DFT results

| formula | symmetry | system | theory | remark | result |
|---|---|---|---|---|---|
| Ge₂NbRu₃ | P4/mmm | Ge_Nb⁰, 24-atom cell | DFT (r2SCAN) | - | mean radial displacement of the defect's first coordination shell (positive outward) -0.018 Å; max. displacement of host atoms 0.052 Å |
| PtV₇ | Im3̄m | Cu_Pt, 1 in 4 | BEEF-vdW | - | near-Fermi-level density of states (DOS, window half-width ≈ 0.4 eV) 1.290 states/eV per atom |
| ScHf2Si2 | P4/mbm | (100) surface, 14.0 Å film | hybrid DFT (HSE06) | doubtful: it includes the strain energy of another functional's geometry | surface formation energy 2.19 J/m2 |
| BiO₂Sc₂ | I4/mmm | (101)-oriented surface, 3.5 Å film | r2SCAN+D3(BJ)-ATM | - | vacuum work function 3.75 eV |
| CaPt₅Sb | P1̄ | Vac_Ca⁰ (18-fold site), 42-atom cell | DFT (PBEsol) | - | mean radial displacement of the defect's first coordination shell (positive outward) 0.025 Å; max. displacement of host atoms 0.262 Å |
| NaAu3HfTe4 | P-43m | neutral Hf vacancy, 36-atom cell, from the pure elements | SCAN+rVV10 | doubtful: it includes the strain energy of another functional's geometry | ΔE_f 4.32 eV |
| CSb₂Ti₆ | P6̄2m | Nᵢ⁰, 27-atom cell | r2SCAN+SOC | - | near-Fermi-level density of states (DOS, window half-width ≈ 0.4 eV) 0.721 states/eV per atom |
| MoS₈Ta₂Zr | Pmm2 | Mo_Ta⁰ (site 1 of 2), 24-atom cell | r2SCAN+rVV10 | doubtful: the cells may be in different spin or electronic states, so their differences needn't come from the stated change | near-Fermi-level density of states (DOS, window half-width ≈ 0.4 eV) 0.289 states/eV per atom |